DFT results

LAK on r2SCAN geometries run on non-crystalline In–Ga–Zn oxide with [In]:[Ga]:[Zn] = 3:1:2, Ga atom (bonded to 4 O; 3.17 Å from the defect) at interstitial H (charge -1; as a hydroxyl; nearest metals Zn at 2.4 Å, Zn at 2.5 Å, Ga at 2.9 Å, Ga at 3.2 Å and In at 3.3 Å) (remark: such values missed their lab check; a learned potential made the glass; it may ionize in a larger cell; metals trap two of the electrons, and in HSE06 such forms are almost never as stable as charge +1; includes a lasting rearrangement of the glass) finished: nuclear quadrupole coupling constant C_Q of ⁷¹Ga = 20.1 MHz
LAK on r2SCAN geometries run on amorphous GaZnO_x (Ga/Zn = 2/1), Ga atom (bonded to 4 O; 3.76 Å from the defect) at interstitial H (charge +1; as a hydroxyl; nearest metals Ga at 2.3 Å, Ga at 2.4 Å, Ga at 2.6 Å, Ga at 3.3 Å and Ga at 3.3 Å) (remark: such values missed their lab check; a learned potential made the glass; the sign means little, as η is near 1) finished: nuclear quadrupole coupling constant C_Q of ⁷¹Ga = -16.7 MHz
LAK on r2SCAN geometries run on non-crystalline In–Ga–Zn oxide with [In]:[Ga]:[Zn] = 1:4:1, Ga atom (bonded to 4 O; 3.80 Å from the defect) at an O vacancy (charge +2; the missing O was bonded to 2 Ga and 1 Zn; nearest metals Ga at 1.6 Å, Ga at 2.4 Å, Zn at 2.7 Å, Ga at 3.0 Å and Ga at 3.5 Å) (remark: such values missed their lab check; a learned potential made the glass; includes a lasting rearrangement of the glass; the sign means little, as η is near 1) finished: nuclear quadrupole coupling constant C_Q of ⁷¹Ga = -17.3 MHz
LAK on r2SCAN geometries run on a-Ga2O3, Ga atom (bonded to 4 O; 3.42 Å from the defect) at an O vacancy (charge +2; the missing O was bonded to 4 Ga; nearest metals Ga at 2.1 Å, Ga at 2.1 Å, Ga at 2.3 Å, Ga at 2.4 Å and Ga at 3.1 Å) (remark: such values missed their lab check; a learned potential made the glass) finished: nuclear quadrupole coupling constant C_Q of ⁷¹Ga = 12.3 MHz
LAK on r2SCAN geometries run on amorphous GaZnO_x (Ga/Zn = 1/1), Ga atom (bonded to 4 O at 1.83 to 1.91 Å), defect-free, melt-quenched sample 5 (remark: such values missed their lab check; a learned potential made the glass) finished: nuclear quadrupole coupling constant C_Q of ⁷¹Ga = 16.9 MHz
r2SCAN run on amorphous InGaO_x (In/Ga = 1/1), Ga atom (bonded to 4 O; 3.99 Å from the defect) at an O vacancy holding one H (charge +1; as H on metal; the missing O was bonded to 3 In and 1 Ga; nearest metals Ga at 1.9 Å, In at 2.3 Å, In at 2.6 Å, In at 2.7 Å and Ga at 3.6 Å) (remark: such values missed their lab check; a learned potential made the glass; the sign means little, as η is near 1) finished: nuclear quadrupole coupling constant C_Q of ⁷¹Ga = -15.0 MHz, electric-field-gradient (EFG) asymmetry η = 1
LAK on r2SCAN geometries run on non-crystalline In–Ga–Zn oxide with [In]:[Ga]:[Zn] = 3:2:1, Ga atom (bonded to 4 O; to 5 O without the defect; 2.42 Å from the defect) at an O vacancy (charge +2; the missing O was bonded to 1 In, 2 Ga and 1 Zn; nearest metals In at 2.3 Å, Ga at 2.3 Å, Ga at 2.4 Å, Zn at 2.9 Å and Ga at 3.0 Å) (remark: such values missed their lab check; a learned potential made the glass) finished: nuclear quadrupole coupling constant C_Q of ⁷¹Ga = 33.2 MHz
r2SCAN run on amorphous InGaO_x (In/Ga = 1/2), Ga atom (bonded to 4 O; 1.89 Å from the defect) at an O vacancy (charge +2; the missing O was bonded to 3 Ga; nearest metals Ga at 1.9 Å, Ga at 2.1 Å, Ga at 2.4 Å, Ga at 3.1 Å and In at 3.3 Å) (remark: such values missed their lab check; a learned potential made the glass) finished: nuclear quadrupole coupling constant C_Q of ⁷¹Ga = -15.1 MHz, electric-field-gradient (EFG) asymmetry η = 0.74
r2SCAN run on amorphous InGaO_x (In/Ga = 1/5), Ga atom (bonded to 5 O; to 4 O without the defect; 3.80 Å from the defect) at an O vacancy (charge +2; the missing O was bonded to 3 Ga; nearest metals Ga at 2.1 Å, Ga at 2.3 Å, Ga at 2.7 Å, Ga at 2.7 Å and Ga at 3.8 Å) (remark: such values missed their lab check; a learned potential made the glass) finished: nuclear quadrupole coupling constant C_Q of ⁷¹Ga = 13.4 MHz, electric-field-gradient (EFG) asymmetry η = 0.66
LAK on r2SCAN geometries run on amorphous Ga-Zn oxide (Ga:Zn = 5:1), Ga atom (bonded to 4 O; 3.37 Å from the defect) at interstitial H (charge +1; as a hydroxyl; nearest metals Ga at 2.3 Å, Ga at 2.4 Å, Ga at 2.5 Å, Ga at 2.6 Å and Ga at 3.4 Å) (remark: such values missed their lab check; a learned potential made the glass; includes a lasting rearrangement of the glass) finished: nuclear quadrupole coupling constant C_Q of ⁷¹Ga = 20.0 MHz
HSE06 on r2SCAN geometries run on amorphous InGaO_x (In/Ga = 2/1), Ga atom (bonded to 5 O; 3.90 Å from the defect) at an O vacancy (charge 0; the missing O was bonded to 3 In; nearest metals In at 1.7 Å, In at 2.0 Å, In at 2.2 Å, In at 3.2 Å and In at 3.3 Å) (remark: such values missed their lab check; a learned potential made the glass) finished: nuclear quadrupole coupling constant C_Q of ⁷¹Ga = -8.3 MHz
HSE06 on r2SCAN geometries run on non-crystalline In–Ga–Zn oxide with [In]:[Ga]:[Zn] = 1:3:6, Ga atom (bonded to 4 O; 3.63 Å from the defect) at interstitial H (charge -1; as a hydroxyl; nearest metals Zn at 2.4 Å, Ga at 2.4 Å, Zn at 2.5 Å, Zn at 2.6 Å and Ga at 2.6 Å) (remark: such values missed their lab check; a learned potential made the glass; metals trap two of the electrons, and in HSE06 such forms are almost never as stable as charge +1; includes a lasting rearrangement of the glass) finished: nuclear quadrupole coupling constant C_Q of ⁷¹Ga = 12.5 MHz
LAK on r2SCAN geometries run on amorphous In-Ga-Zn oxide (In:Ga:Zn = 2:3:1), Ga atom (bonded to 5 O; 3.54 Å from the defect) at an O vacancy holding one H (charge +1; as H on metal; the missing O was bonded to 1 In, 2 Ga and 1 Zn; nearest metals Ga at 2.0 Å, Zn at 2.1 Å, In at 2.3 Å, Ga at 2.4 Å and Ga at 3.4 Å) (remark: such values missed their lab check; a learned potential made the glass; includes a lasting rearrangement of the glass) finished: nuclear quadrupole coupling constant C_Q of ⁷¹Ga = -7.1 MHz
LAK on r2SCAN geometries run on non-crystalline In–Ga–Zn oxide with [In]:[Ga]:[Zn] = 3:1:1, Ga atom (bonded to 4 O; 3.92 Å from the defect) at an O vacancy (charge 0; the missing O was bonded to 4 In; nearest metals In at 1.8 Å, In at 2.1 Å, In at 2.4 Å, In at 2.6 Å and In at 3.8 Å) (remark: such values missed their lab check; a learned potential made the glass; the sign means little, as η is near 1) finished: nuclear quadrupole coupling constant C_Q of ⁷¹Ga = -22.5 MHz
HSE06 on r2SCAN geometries run on amorphous InGaZnO4, Ga atom (bonded to 4 O; 2.04 Å from the defect) at an O vacancy (charge +2; the missing O was bonded to 1 In, 1 Ga and 2 Zn; nearest metals Zn at 1.9 Å, Ga at 2.0 Å, Zn at 2.4 Å, In at 2.5 Å and Ga at 3.2 Å) (remark: such values missed their lab check; a learned potential made the glass) finished: nuclear quadrupole coupling constant C_Q of ⁷¹Ga = 31.8 MHz
LAK on r2SCAN geometries run on non-crystalline In–Ga–Zn oxide with [In]:[Ga]:[Zn] = 1:2:1, Ga atom (bonded to 4 O at 1.80 to 1.92 Å) (the lower in coupling of 2 such), defect-free, melt-quenched sample 5 (remark: such values missed their lab check; a learned potential made the glass) finished: nuclear quadrupole coupling constant C_Q of ⁷¹Ga = -12.9 MHz